Simulation summary

- SrIrAs in P2_13: DFT (r2SCAN) calculated fundamental gap including spin–orbit effects 0.00 eV
- Sr2Pt3AuGa4 in P-4m2: DFT (r2SCAN) modulus of rigidity 21.2 GPa, E 59.3 GPa, Poisson's ratio 0.40, density ρ 10.2 g/cc, bulk modulus B 99.2 GPa, Ranganathan–Ostoja-Starzewski anisotropy index 1.5
- Sr2NiAuP2 in P-6m2: DFT (r2SCAN) principal EFG component Vzz at the Sr site -2.67 ×10²¹ V/m², EFG asymmetry parameter η at the Sr site 0.00, Sr quadrupolar coupling magnitude 19.7 MHz, highest nuclear quadrupole resonance frequency of strontium 3.29 MHz
- C9H6Br3F6N3O4S2 in P-1: r2SCAN+rVV10 C 2p electron count per atom (filled states) 2.4, carbon 2p band centre (filled states only, valence band top at zero) -5.50 eV, H 1s electron count per atom (filled states) 0.6, hydrogen 1s band centre (filled states only, valence band top at zero) -6.00 eV, O 2p electron count per atom (filled states) 4.8, oxygen 2p band centre (filled states only, valence band top at zero) -3.60 eV
- Sr2I3Cl in C2/m: r2SCAN+rVV10 electron effective mass m* 1.30 m_e
- walstromite (BaCa2Si3O9): DFT (r2SCAN) single-crystal elastic constant C24 -4.4 GPa, single-crystal elastic constant C25 5.8 GPa, single-crystal elastic constant C26 2.0 GPa, single-crystal elastic constant C34 -5.0 GPa, single-crystal elastic constant C35 -4.3 GPa, single-crystal elastic constant C36 1.5 GPa
- AgCd2AlTe4 in I-42m: r2SCAN+rVV10 tellurium 5s band centre (filled states only, valence band top at zero) -11.04 eV, Te 5p electron count per atom (filled states) 4.8, tellurium 5p band centre (filled states only, valence band top at zero) -2.32 eV
- Na3Mn2ZrSe6 in C2/m: DFT (r2SCAN) Mn 3d PDOS at EF (states/eV/Mn atom) 0.35, Zr 4d PDOS at EF (states/eV/Zr atom) 0.077, Se 4p PDOS at EF (states/eV/Se atom) 0.36